{"formula": "monoclinic magnesium strontium tungsten oxide (Mg2SrWO6)", "sg": "C2/m, monoclinic", "xc": "r2SCAN", "mean distance from the Mg site to its 5 nearest neighbours [Å]": 2.026}